First-principles data

With r2SCAN+rVV10, we obtain for a self-trapped hole in RbCdCl3 [Pnma] an E_trap of 0.77 eV, an E_t − E_v of 2.44 eV, a lattice distortion energy of 1.67 eV and a hopping activation energy E_a of 0.20 eV.
With DFT (r2SCAN), we obtain for hole self-trapping in stillwellite-type LaSiBO₅ [P3₁] an E_trap of 0.99 eV, an E_t − E_v of 2.42 eV and a lattice distortion energy of 1.43 eV.
With r2SCAN+rVV10, we obtain for a self-trapped electron in Ta6O13(TeO3)2 [P63/m] an E_trap of 0.03 eV, an energy level below the conduction band minimum of 0.57 eV and a lattice distortion energy of 0.54 eV.
With DFT (r2SCAN), we obtain for hole self-trapping in KErO₂ [R3̄m] an E_trap of 0.51 eV, an E_t − E_v of 1.49 eV and a lattice distortion energy of 0.98 eV.
With DFT (r2SCAN), we obtain for an excess electron self-trapped as a small polaron in Cu₂ZnIn₂S₅ [Cm] (remark: no self-trapped carrier was found) an E_trap of 0.00 eV.
With r2SCAN+rVV10, we obtain for an excess electron self-trapped as a small polaron in Mg₂HgSe₃ [Cc] (remark: no self-trapped carrier was found) an E_trap of 0.00 eV.
Calculations on hole self-trapping in KPt₂S₃ [R3̄m] with DFT (r2SCAN) (remark: no self-trapped carrier was found) yield an E_trap of 0.00 eV.
Calculations on hole self-trapping in MgGa₂GeN₄ [I4̄2m] with DFT (r2SCAN) (remark: no self-trapped carrier was found) yield an E_trap of 0.00 eV.
Calculations on hole self-trapping in LiGaSi₂O₆ [C2/c] with DFT (r2SCAN) (remark: The perfect crystal gains by a distortion that a defect or a carrier set off in another calculation, so it is probably unstable at 0 K, and these numbers are for the undistorted form) yield an E_trap of 1.00 eV, an E_t − E_v of 2.58 eV, a lattice distortion energy of 1.58 eV and a hopping activation energy E_a of 0.47 eV.
Calculations on an excess electron self-trapped as a small polaron in BaNdGaO₄ [P2₁2₁2₁] with DFT (r2SCAN) yield an E_trap of 0.83 eV, an energy level below the conduction band minimum of 2.71 eV, a lattice distortion energy of 1.88 eV and a hopping activation energy E_a of 0.41 eV.
With DFT (r2SCAN), we obtain for an excess electron self-trapped as a small polaron in orthorhombic perovskite lanthanum gallate (remark: no self-trapped carrier was found) an E_trap of 0.00 eV.
With DFT (r2SCAN), we obtain for an excess electron self-trapped as a small polaron in Ca₂ZnO₃ [Cmc2₁] (remark: no self-trapped carrier was found) an E_trap of 0.00 eV.